First-principles data

PBEsol on HSE06 geometries run on diamond cubic Si in Fd-3m, B on Si's site next to interstitial Mn, charge +1, spin 5/2, about C3v symmetry, nucleus: Mn with 1 B at 2.21 Å and 9 Si at 2.48 to 2.82 Å, part of the defect and with the most spin (remark: transition-metal guests' couplings missed their lab check; the orbital term is left out, and may be large) finished: isotropic part of the manganese-55 hyperfine interaction = -65.9 MHz, ⁵⁵Mn anisotropic hyperfine coupling b (A∥ = a + 2b) = -0.51 MHz